DFT results

## AuSbS$_{2}$ in P3m1, at 2 GPa
PET-MAD-S 1.6 (machine-learned potential) results
volume: 25.0 Å³ per atom

## In7N5As2 in R3m
PET-OMAD-S (machine-learned potential) results
energy of formation: 0.10 eV per atom

## CdCoO3 in P4/mmm, at 2 GPa
DFT (PBEsol) results
volume: 10.1 Å³ per atom

## LiAlO2 in P41212
DFT (PBEsol) results
mean electron mass: 0.47 electron masses

## MgZn2O3 in I-4m2, +2.4% biaxial strain in the (001) plane, other dimensions held
rigid-ion Morse (force field) results
energy relative to the unstrained cell: 11.53 meV/atom
mean in-plane stress, positive in tension: 6.155 GPa

## PbCdSeTe in R3m, +1.6% uniaxial strain along [0001]
AM05 results
energy relative to the unstrained cell: 0.965 meV/atom
uniaxial stress, positive in tension: 0.727 GPa

## Co-Ag compound CoAg$_{3}$ in P$\bar{6}$m2, -2% biaxial strain in the (0001) plane
RPBE results
density of states within about 0.2 eV of the Fermi level: 0.672 states/eV per atom
mean Fermi velocity: 4.736 10⁵ m/s
spin polarisation near the Fermi level: -58.68 %
largest spin moment on one atom: 1.821 μB

## HfSi$_{5}$N$_{8}$ in R$\bar{3}$m
SevenNet-l3i5+D3(BJ) (machine-learned potential) results
energy of formation: -1.10 eV per atom